Simulation summary

tetragonal Li<sub>4</sub>NaF<sub>5</sub> in I4/mmm, under +1.12% shear between [001] and [100] | vdW-DF-cx (remark: doubtful) | orientationally averaged effective hole mass (harmonic average) 2.362 m_0
PbSb2O6-type SrSb<sub>2</sub>O<sub>6</sub>, uniaxially strained by -3% along [0001] | PBEsol | orientationally averaged effective hole mass (harmonic average) 3.304 m_0 | strain energy E<sub>s</sub> 3.859 meV atom⁻¹ | σ<sub>uniaxial</sub> (tensile > 0) -2.582 GPa
monoclinic MgZn<sub>7</sub>O<sub>8</sub> in Cm, +3% uniaxial deformation along [100], cell otherwise fixed | PBEsol | orientationally averaged effective hole mass (harmonic average) 0.495 m_0 | strain energy E<sub>s</sub> 6.379 meV atom⁻¹ | σ<sub>uniaxial</sub> (tensile > 0) 6.063 GPa
orthorhombic Al<sub>2</sub>PCl in Pmn2<sub>1</sub> | PBE | orientationally averaged effective hole mass (harmonic average) 0.466 m_0
tetragonal AlSiGeNbO<sub>8</sub> in I-4m2 | r2SCAN | orientationally averaged effective hole mass (harmonic average) 2.323 m_0
SnWO5 in Pmn21, -3% biaxial strain in the (001) plane | PBE (remark: doubtful) | orientationally averaged effective hole mass (harmonic average) 2.084 m_0 | strain energy E<sub>s</sub> 23.67 meV atom⁻¹
monoclinic Zn<sub>2</sub>SSe in Cm | PBEsol | orientationally averaged effective hole mass (harmonic average) 0.340 m_0
laffittite (AgHgAsS<sub>3</sub>), (001)-plane biaxial strain: -1% | PBE | orientationally averaged effective hole mass (harmonic average) 1.098 m_0 | strain energy E<sub>s</sub> 1.212 meV atom⁻¹ | ⟨σ<sub>∥</sub>⟩ (tension positive) -0.707 GPa